First-principles data

adsorbate-free Si(100) with buckled Si-Si dimers in a p(2×2) arrangement, surface Si atom (bonded to 3 Si, and to O of the adsorbate; 0.5 Å below the adsorbate-free surface's top heavy atom) beside intact adsorbed H2O2, coverage = 0.85/nm2 by PBEsol ΔSCF on r²SCAN+rVV10 geometries (remark: at best metastable, as a reacted form is lower) → Si 2p3/2 binding energy (referenced to the vacuum level of the adsorbate-free surface, calibrated to one measured line) 105.20 eV, Si 2p3/2 CLS relative to the substrate component 0.86 eV
amorphous SiO2 with 4.1 Si-CH3 per nm², Si atom (in a molecule with no bond to the surface; bonded to 2 H and 2 N) of intact adsorbed SiH2(NEt2)2, coverage 0.69 per nm² by HSE06 ΔSCF on r²SCAN+rVV10 geometries (remark: its lab check passed, but had no case like this; one small patch, and a learned potential made the glass) → Si 2p3/2 binding energy (referenced to the vacuum level of the adsorbate-free surface, calibrated to one measured line) 105.39 eV, Si 2p3/2 CLS relative to the substrate component -2.72 eV